Simulation summary

Q: What does DFT (LDA) give for tetragonal Al₂SiS (I4̄2d)?
A: The electron band mass is 0.32 m0.

Q: What does DFT-PBEsol give for rhombohedral Cd₂HfSnO₆ (R3) (+1.5% biaxial strain in the (0001) plane)?
A: The atomic volume is 12.7 Å³ per atom.

Task: estimate the LAK result for rhombohedral Mg₂Zn₂S₃Te (R3m).
Answer: theoretical smallest valence-to-conduction band gap at the same k-point 1.094 eV

Task: estimate the r2SCAN+D3(BJ) result for orthorhombic InSbSe₃ (Cmc2₁) (+1.5% uniaxial strain along [100]).
Answer: a 4.011 Å, unit-cell parameter b 19.67 Å, lattice parameter c 6.778 Å, mass per unit volume 5.881 g/cc, nearest-neighbor distance averaged over all atoms 2.724 Å and minimum distance from Se to its nearest neighbors 2.673 Å
When unstrained InSbSe3 (α, orthorhombic) is measured, the density is 6.07 g/cm³.

Task: estimate the DFT-PBEsol result for AlN.
Answer: theoretical electronic band gap 4.11 eV
As measured, AlN (P63mc) has a band gap of 6.23 eV (wurtzite, direct).

Task: estimate the M05 result for GeC (P63mc) (on the lattice of SiC).
Answer: theoretical electronic band gap 4.23 eV

Task: estimate the hybrid DFT (HSE06) result for rhombohedral ordered Cs₀.₅K₀.₅H (R3m) (on the lattice of CsRbH2).
Answer: theoretical smallest valence-to-conduction band gap at the same k-point 3.669 eV

Q: What does DFT-PBEsol give for tetragonal Mg₂Y₆Ga₃Si (I4mm) (-2.4% biaxial strain in the (001) plane, other dimensions held) (remark: without LO-TO splitting)?
A: The maximum zone-center phonon frequency (no LO-TO splitting) is 256 1/cm.

Task: estimate the PET-OMat-S (machine-learned potential) result for Pd4Ag (R-3m).
Answer: atomic volume 15.7 Å³ per atom

Task: estimate the PET-OMAD-S (machine-learned potential) result for monoclinic In₃SeS (P2/m).
Answer: K_0 42 GPa

Task: estimate the DFT-PBEsol result for orthorhombic Ti₂Rh₄SiGe (Cmmm) (+1.5% biaxial strain in the (001) plane).
Answer: density of electronic states g(E) within roughly 0.2 eV on either side of the Fermi level 0.448 states/eV per atom, strain-induced change in total energy 9.135 meV atom⁻¹ and half-trace of the in-plane stress tensor (compression negative) 6.987 GPa

Task: estimate the r2SCAN+rVV10 result for trigonal Mg₃Mn₂HgS₆ (P3m1) (remark: not the ground state).
Answer: theoretical electronic band gap 1.13 eV